(001)-oriented TiSiGe surface [P2/c, #13], thickness t = 8.4 Å
functional: r2SCAN+rVV10
work function Φ: 4.43 eV

(110)-oriented La5Cu4Zn surface [P4/mmm, #123], thickness t = 10.2 Å
functional: r2SCAN meta-GGA
work function Φ: 2.80 eV

(111)-oriented Mg2Sc6O surface [Fm-3m, #225], thickness t = 15.6 Å
functional: HSE06 hybrid DFT
work function Φ: 3.91 eV

(110)-oriented Au13Cu2 surface [P-1, #2], thickness t = 7.9 Å
functional: WC
work function Φ: 5.07 eV

Ag3Sn, (100) film, about 9 Å thick ({11-20} on the underlying hexagonal axes)
functional: GGA-PBEsol
work function Φ: 4.34 eV

(0001)-oriented Ir surface [P63/mmc, #194], thickness t = 15.5 Å
functional: GGA-PBEsol
work function Φ: 5.67 eV
lab value: Ir (Fm-3m): work function = 5.27 eV (thermionic)

ScW [P4/nmm], (110) surface, 9.1 Å film
functional: HISS
work function Φ: 3.97 eV

(10-10)-oriented La6IrSn2 surface [P-62m, #189], thickness t = 22.0 Å
functional: HSE06 hybrid DFT
work function Φ: 2.46 eV

Ta5Nb2 [I4/mmm], (101) surface, 9.7 Å film
functional: r2SCAN meta-GGA
work function Φ: 3.69 eV

(110)-oriented Pt5Pd3 surface [P4/mmm, #123], thickness t = 9.8 Å
functional: BEEF-vdW
work function Φ: 5.61 eV

(10-10)-oriented HfPo surface [P63/mmc, #194], thickness t = 9.6 Å
functional: HSEsol
remark: doubtful: the cells may differ in a second way, such as a distortion that only some of them made, so their differences needn't come from the stated change
work function Φ: 3.93 eV

CaRuNiGa2 [I-4m2], (100) surface, 6.2 Å film
functional: vdW-DF2
work function Φ: 3.76 eV

(100)-oriented WRh3 surface [I4/mmm, #139], thickness t = 7.6 Å
functional: GGA-PBEsol
work function Φ: 5.02 eV

(010)-oriented Y6CoBr10 surface [P-1, #2], thickness t = 8.0 Å
functional: optB88-vdW
remark: doubtful
work function Φ: 3.87 eV

(0001)-oriented Ce3Rh2 surface [R-3, #148], thickness t = 10.6 Å
functional: SOGGA
work function Φ: 3.30 eV

(100)-oriented TiV2Mn surface [Immm, #71], thickness t = 5.8 Å
functional: BEEF-vdW
work function Φ: 3.78 eV